Calculated properties

asymmetric 54.0° grain boundary (-2 -11 8)/(-4 -1 2) (Σ63) in CsCl-type RuAl; RPBE (remark: not checked against measurements; a lower structure may exist); grain-boundary energy γGB: 1.48 J m⁻²
the asymmetric 40.5° grain boundary (5 -14 3)/(-5 -13 6) (Σ23) in fcc Ir; RPBE (remark: not checked against measurements); grain-boundary energy γGB: 1.82 J m⁻²
Σ29 (520)[001] symmetric tilt grain boundary in bcc Ta; DFT-r2SCAN (remark: this method missed its lab check); grain-boundary energy γGB: 1.644 J m⁻²; excess volume per area, ΔV/A: 0.24 angstrom
asymmetric 61.9° grain boundary (1 -5 5)/(-7 -1 1) (Σ17) in fluorite PtAl2; RPBE (remark: not checked against measurements; may depend on the cell's size); grain-boundary energy γGB: 0.69 J m⁻²
Σ3 (22-1)/(001)[1-10] asymmetric tilt grain boundary in fluorite NiSi2; DFT-PBEsol (remark: not checked against measurements); grain-boundary energy, γGB: 0.620 J m⁻²
Σ51 (551)[1-10] symmetric tilt grain boundary in rock-salt TiN; DFT-PBEsol (remark: not checked against measurements); grain-boundary energy, γGB: 2.190 J m⁻²
fcc Au STGB (Σ = 59, rotation axis [11-2], GB plane (7-13)); DFT-PBEsol (remark: the same calculation in r2SCAN missed its lab check; a lower structure may exist); grain-boundary energy, γGB: 0.593 J m⁻²
Σ9 (110)/(-7-78)[1-10] asymmetric tilt grain boundary in bcc W; DFT-r2SCAN (remark: this method missed its lab check); grain-boundary energy γGB: 2.96 J m⁻²; excess volume per area, ΔV/A: 0.31 angstrom
the Σ13 (320)[001] symmetric tilt grain boundary in rock-salt HfN; DFT-PBEsol (remark: not checked against measurements); grain-boundary energy, γGB: 2.136 J m⁻²
Σ31 (7-32)[11-2] symmetric tilt grain boundary in fcc Al; DFT-r2SCAN (remark: this method missed its lab check); grain-boundary energy γGB: 0.572 J m⁻²; excess volume per area, ΔV/A: 0.30 angstrom
the asymmetric 8.2° tilt grain boundary about [0001], (1 -2 1 0)/(3 -8 5 0) in hcp Ru; DFT-PBEsol (remark: not checked against measurements; a lower structure may exist); grain-boundary energy γGB: 1.54 J m⁻²
(11-25) twin boundary of MoP in its WC-type structure; RPBE (remark: not checked against measurements); grain-boundary energy, γGB: 1.850 J m⁻²
(102) twin plane in monoclinic ZrO2; DFT-r2SCAN (remark: not checked against measurements); grain-boundary energy, γGB: 0.981 J m⁻²; GB excess volume per unit area: 0.29 angstrom
the Σ75 (7-51)[11-2] symmetric tilt grain boundary in CsCl-type NiAl; RPBE (remark: not checked against measurements; may depend on the cell's size); grain-boundary energy, γGB: 1.094 J m⁻²
asymmetric 33.6° grain boundary (-2 -13 5)/(-3 -3 2) (Σ33) in CsCl-type IrAl; DFT-r2SCAN (remark: not checked against measurements; a lower structure may exist); grain-boundary energy γGB: 1.51 J m⁻²
Σ17 (530)/[001] symmetrical tilt boundary in FCC Ag; DFT-PBEsol (remark: the same calculation in r2SCAN missed its lab check); grain-boundary energy, γGB: 0.641 J m⁻²
the Σ99 (771)[1-10] symmetric tilt grain boundary in fcc Cu; DFT-PBEsol (remark: the same calculation in r2SCAN missed its lab check); grain-boundary energy, γGB: 0.729 J m⁻²
Σ3(11-1)/(-1-15)[1-10] asymmetric tilt boundary of body-centered cubic niobium; RPBE (remark: the same calculation in r2SCAN missed its lab check); grain-boundary energy, γGB: 0.493 J m⁻²
C54 TiSi2 60° (1 2 0)/(-1 5 0) asymmetric GB, cell axes named in order of increasing length, a, b, c; RPBE (remark: not checked against measurements); grain-boundary energy γGB: 0.86 J m⁻²
the (20-23)[1-210] symmetric tilt grain boundary in hcp Re; DFT-r2SCAN (remark: this method missed its lab check); grain-boundary energy γGB: 1.491 J m⁻²; excess volume per area, ΔV/A: 0.18 angstrom
Σ59 (7-13)[11-2] symmetric tilt grain boundary in diamond-cubic C; DFT-HSE06 (remark: not checked against measurements); grain-boundary energy, γGB: 4.618 J m⁻²
Σ49 (853)[-111] symmetric tilt grain boundary in fcc Rh; RPBE (remark: the same calculation in r2SCAN missed its lab check); grain-boundary energy, γGB: 1.299 J m⁻²
the Σ39 (752)[-111] symmetric tilt grain boundary in diamond-cubic Si; DFT-r2SCAN (remark: not checked against measurements); grain-boundary energy, γGB: 0.628 J m⁻²; GB excess volume per unit area: 0.06 angstrom
Σ3 (111)[1-10] symmetric tilt grain boundary in rock-salt ZrN; DFT-r2SCAN (remark: not checked against measurements); grain-boundary energy γGB: 0.054 J m⁻²; excess volume per area, ΔV/A: 0.08 angstrom
asymmetric 38.8° grain boundary (-8 -11 10)/(16 -5 -2) (Σ95) in bcc Mo; DFT-r2SCAN (remark: not checked against measurements); grain-boundary energy γGB: 2.27 J m⁻²
(22-41) twin boundary in WC-type WC; DFT-r2SCAN (remark: not checked against measurements); grain-boundary energy γGB: 4.178 J m⁻²; excess volume per area, ΔV/A: 0.27 angstrom
the (201)[010] symmetric tilt grain boundary in θ-CuAl2; RPBE (remark: not checked against measurements; sensitive to the k-points); grain-boundary energy, γGB: 0.201 J m⁻²
symmetrical tilt grain boundary (11-26)[1-100] in hcp zirconium; RPBE (remark: the same calculation in r2SCAN missed its lab check; a lower structure may exist; may depend on the cell's size); grain-boundary energy, γGB: 0.586 J m⁻²
(11-27) twin boundary of TaN in its WC-type structure; DFT-PBEsol (remark: not checked against measurements); grain-boundary energy, γGB: 2.859 J m⁻²
(112) twin plane in monoclinic HfO2; DFT-r2SCAN (remark: not checked against measurements; a lower structure may exist); grain-boundary energy, γGB: 1.603 J m⁻²; GB excess volume per unit area: 0.56 angstrom
(31-41) twin boundary in osmium with the hexagonal close-packed structure; DFT-PBEsol (remark: the same calculation in r2SCAN missed its lab check); grain-boundary energy, γGB: 2.624 J m⁻²
the Σ21 (4-21)[11-2] symmetric tilt grain boundary in fluorite CoSi2; RPBE (remark: not checked against measurements; may include another fault beside the boundary; a lower structure may exist; may depend on the cell's size); grain-boundary energy, γGB: 1.027 J m⁻²